Simulation summary

We ran r²SCAN+rVV10 on Y7RuBr12 (space group R-3) and found that its ρλ product along the least favorable axis is 256 ×10⁻¹⁶ Ω m² and its degree of transport spin polarisation is -100 %.

We ran r²SCAN on Y3Pd2In2 (space group Cmmm, no. 65) and found that its ρλ product along the least favorable axis is 30.1 ×10⁻¹⁶ Ω m² and its degree of transport spin polarisation is -9 %.

When Ca8As5S (space group I-4, no. 82) is calculated with r²SCAN+rVV10, the ρλ product along the least favorable axis is 47.8 ×10⁻¹⁶ Ω m².

We ran r²SCAN on NbVCP (space group P63mc) and found that its ρλ product along the least favorable axis is 13.4 ×10⁻¹⁶ Ω m².

We ran r²SCAN on CoNi2PdN (space group P4/mmm, no. 123) and found that its ρλ product along the least favorable axis is 12.0 ×10⁻¹⁶ Ω m² and its degree of transport spin polarisation is 11 %.

We ran r²SCAN+rVV10 on Ni2MnTe3 (space group P21/m, no. 11) and found that its ρλ product along the least favorable axis is 50.4 ×10⁻¹⁶ Ω m² and its degree of transport spin polarisation is 16 %.

When TaW3Mo4 (space group Pmmm) is calculated with r²SCAN, the ρλ product along the least favorable axis is 8.85 ×10⁻¹⁶ Ω m².

We ran r²SCAN on Zn18Al11 (space group Cm, no. 8) and found that its ρλ product along the least favorable axis is 16.7 ×10⁻¹⁶ Ω m².